DFT results

EuCu₂Ga₂ (P4/nmm, no. 129) / PBEsol / DOS near EF (about ±0.4 eV) 1.687 states/eV per atom / spin polarization near the Fermi level 68.18 % / max. atomic spin moment ms 6.695 Bohr magnetons
Sn₂Ge₃STe₄ (Cm, no. 8) / PBEsol / me* 0.25 mₑ
ThRuSi₃ (I4mm, no. 107), (100) facet, t_film = 6.3 Å / MS1 / work function Φ 4.0 eV
ordered Sn₀.₈Ge₀.₂Te (I4, no. 79), (100) facet, t_film = 4.9 Å / HSE12 (remark: doubtful: the k-mesh, or the interpolation on it, may be too coarse) / calculated energy band gap 1.1 eV